DFT results

We ran HSE06 on In2AlGaSe6 (P1) (remark: doubtful: it includes the strain energy of another functional's geometry) and found that its energy of mixing from InGaSe3 and InAlSe3 in the Cc structure is 0.303 meV/atom.